DFT (PBEsol) gives ZrNiGe4 (P4/mmm, No. 123) (-1% biaxial strain in the (001) plane) a density of electronic states g(E) within roughly 0.2 eV on either side of the Fermi level of 0.421 states/eV per atom, an energy difference ΔE with respect to the unstrained lattice of 1.711 meV/atom and an average in-plane normal stress (+ tensile, − compressive) of -1.445 GPa.
r2SCAN meta-GGA predicts that Heusler TiFe2Si has a bulk modulus K of 252 GPa.
rVV10 gives 1T-PtS2 (+3% biaxial strain in the (10-10) plane) (remark: doubtful: the gap is so narrow that the bands may be inverted) a harmonic mean of the directional hole effective masses of 0.404 m_e.
SevenNet-l3i5 (machine-learned potential) predicts that Ge3Sn3C4 (R3m) (remark: doubtful: it relaxed to a cell whose proportions differ from the given one's by over 8%) has an average volume per atom of 16.1 Å3/atom.
HSE06 hybrid DFT gives PbMg2SeTe2 (P3m1, No. 156) a calculated minimum vertical band gap of 2.232 eV.
DFT (PBEsol) predicts that Pd7Ge2Si2 (P3m1, No. 156) has a formation energy per atom of -0.46 eV/atom.
PET-MAD-S 1.6 (machine-learned potential) gives Sc2Ni4AlSi3 (P-4m2, No. 115) (+3.38% shear strain between [110] and [001]) an energy difference ΔE with respect to the unstrained lattice of 3.306 meV/atom and a shear stress τ of 2.315 GPa.
HSE06 hybrid DFT predicts that ZnHg4S4Se (P1) (on the lattice of ZnCd4S4Se) has a calculated band gap of 0.76 eV.
EAM (force field) gives Co5Al7 (Amm2, No. 38) an average volume per atom of 14.2 Å3/atom.
r2SCAN+D3(BJ) gives Sn4HfS4Se6 (P3m1, No. 156) a harmonic mean of the directional hole effective masses of 0.631 m_e.
WC predicts that CoCuIn (I4mm, No. 107) (at 8 GPa) has an average volume per atom of 13.3 Å3/atom.
DFT (PBEsol) predicts that MgNb2S4 (Imm2, No. 44) (at 4 GPa) has a Debye temperature from elastic constants of 346.1 K.
DFT (PBEsol) gives ScB2YN4 (Pmm2, No. 25) a calculated band gap of 0.00 eV.
r2SCAN+D4 predicts that PICl6 (P-421m, No. 113) has a median optical transition energy of 8.355 eV.
r2SCAN meta-GGA predicts that RuPdGe2Si2 (R-3m) (on the lattice of RuNiGe2Si2) has a density of electronic states g(E) within roughly 0.2 eV on either side of the Fermi level of 0.339 states/eV per atom.
HSE06+D3 predicts that C8H6Te2 (P21/c, No. 14) (at 1.5 GPa) has a d_max from H to its first coordination shell of 1.086 angstrom and a (V − V_0)/V_0 of -11.73 %.